Simulation summary

When Ga2AlB2P5 (space group Cm) is calculated with r2SCAN, the directionally averaged hole effective mass (harmonic mean) is 0.285 m0, the median optical transition energy E_med is 5.237 eV and the formation energy referenced to the Cm phases of Ga2Al3P5 and Ga2B3P5 is 55.02 meV atom⁻¹.
When a neutral F interstitial in TiMo3Te8 (space group Pmm2) (24-atom cell) is calculated with r2SCAN, the density of electronic states g(E) within roughly 0.4 eV on either side of the Fermi level is 0.310 states/eV per atom.
We ran LDA on a neutral Hg-on-Ca antisite in Ca2HgBr6 (space group C2/m) (27-atom cell, from the pure elements) (remark: doubtful: it includes the strain energy of another functional's geometry) and found that its defect formation energy is 5.0 eV.
When In3GaAl2AsP5 (space group Cm) is calculated with GW (G0W0@r²SCAN), the theoretical E_gap is 2.2 eV.
We ran rVV10 on MgTi2Co3 (space group #123) and found that its density of electronic states g(E) within roughly 0.4 eV on either side of the Fermi level is 0.630 states/eV per atom, its spin polarization near the Fermi level is 31.61 % and its maximum atom-resolved spin moment is 0.817 μ_B.
We ran WC on the (111) surface of Rb2RuI6 (space group Fm-3m) (19.1 Å film) and found that its maximum atom-resolved spin moment is 1.371 μ_B.
When BaPd4Ge4(1 0 0) surface (space group #87) (8.6-Å-thick slab) is calculated with PBEsol, the density of electronic states g(E) within roughly 0.2 eV on either side of the Fermi level is 0.338 states/eV per atom.
When Sr11LuO24 (space group #38) is calculated with rMS-RPBEl, the maximum atom-resolved spin moment is 0.426 μ_B.
In experiments on Cr2N (P-31m), the formation enthalpy is -125.52 kJ/mol, or -0.43364 eV/atom (298 K). When hexagonal Cr2N is calculated with MACE-MPA-0 (machine-learned potential), the E_form is -0.4 eV/atom.
When a substitutional O impurity at the H site (OH) in a sheet of LuHCl (sublattice concentration 1/8) is calculated with HSE12 (remark: doubtful), the total spin moment per cell is 0.500 μ_B and the maximum atom-resolved spin moment is 0.031 μ_B.
We ran r2SCAN on LaLuCu2O5 (space group #8) and found that its E_form is -2.4 eV/atom.
When MnPt4Co3Ni (space group #44) is calculated with PBEsol, the cell volume per atom is 13 Å³ per atom.
When NiCr2TiO6 (space group #146) is calculated with HSE06, the theoretical largest E_g near the Fermi energy is 3.880 eV, the theoretical E_LUMO − E_HOMO is 3.880 eV and the maximum atom-resolved spin moment is 2.627 μ_B.
When a substitutional Be impurity at the Cu site (BeCu) in 2H beta-CuCNS (sublattice concentration 1/8) is calculated with HSE06 (remark: doubtful), the total spin moment per cell is 1 μ_B.
We ran r2SCAN on Y6Au5Sn (space group Cmmm) and found that its unit-cell edge length a is 5.097 Å, its unit cell dimension b is 15.33 Å and its lattice parameter c is 7.280 Å.
When Sc3Ga (space group #221) is calculated with LAK, the density of electronic states g(E) within roughly 0.4 eV on either side of the Fermi level is 1.337 states/eV per atom.
When a neutral Cl vacancy defect (VCl) (site 3 of 3) in TiCl3 (space group #15) (calculated in a cell of 32 atoms) is calculated with HISS, the theoretical largest E_g near the Fermi energy is 1.455 eV, the theoretical E_LUMO − E_HOMO is 1.455 eV, the total spin moment per cell is 9 μ_B and the maximum atom-resolved spin moment is 1.367 μ_B.
We ran HSE06 on LiBaBi(1 0 0) surface (space group #129) (7.5-Å-thick slab) and found that its ionization energy is 3.3 eV.
When MnSnSb2O8 (space group #65) is calculated with AM05 (remark: not the ground state), the density of electronic states g(E) within roughly 0.4 eV on either side of the Fermi level is 0.168 states/eV per atom, the spin polarization near the Fermi level is 80.66 % and the maximum atom-resolved spin moment is 4.245 μ_B.
When AgSbS2(0 1 0) surface (space group #13) (11.4-Å-thick slab) is calculated with r2SCAN, the surface energy σ is 0.2 J m⁻².
We ran v2-sregTM on Zr3AlC (space group Cmcm) and found that its density of electronic states g(E) within roughly 0.4 eV on either side of the Fermi level is 0.690 states/eV per atom.
When UBC(1 0 0) surface (space group #63) (9.0-Å-thick slab) is calculated with PBEsol, the theoretical E_gap is 0.0 eV.
We ran LDA on ScAg2InO4(10-10) surface (space group #164) (11.2-Å-thick slab) and found that its ionization energy is 5.7 eV.
We ran optB88-vdW on the (10-10) surface of BaCu2Si (space group P63/mmc) (7.2 Å film) and found that its workfunction is 3.1 eV.
We ran r2SCAN on a substitutional Hf impurity at the Sc site (HfSc) (site 2 of 3) in LaSc3Zn4 (space group #123) (sublattice concentration 1/12) and found that its substitution energy E_sub is 0.8 eV.
When a substitutional Ag impurity at the In site (AgIn) (5-fold site) in SrMgIn3 (space group #119) (sublattice concentration 1/15) is calculated with r2SCAN, the substitution energy E_sub is 0.1 eV.
We ran PBEsol on the (110) surface of PbCO2Cl (space group C2/m) (4.1 Å film) and found that its electron affinity χ is 3.7 eV.
We ran r2SCAN on Fe substituting for Al in chalcopyrite AgAlSe2 (space group I-42d) (1 in 8) and found that its total spin moment per cell is 5 μ_B and its maximum atom-resolved spin moment is 3.692 μ_B.
We ran PBEsol on Rb2ReCl6(1 1 1) surface (space group #225) (23.0-Å-thick slab) (remark: not the ground state) and found that its ionization energy is 5.2 eV.
When Ga2Al2NP3(11-20) surface (space group #160) (9.2-Å-thick slab) is calculated with r2SCAN, the average nearest-neighbour interatomic distance is 2.140 Å, the distance between the top and bottom atomic planes of the slab is 8.226 Å and the shortest interatomic distance is 1.801 Å.
When a substitutional vanadium impurity at the Hf site in ScHfZr6 (space group #38) (sublattice concentration 1/4) is calculated with HSE06, the substitution energy E_sub is 1.3 eV.
We ran PBEsol on MgSn2 (space group #189) and found that its density of electronic states g(E) within roughly 0.4 eV on either side of the Fermi level is 0.530 states/eV per atom.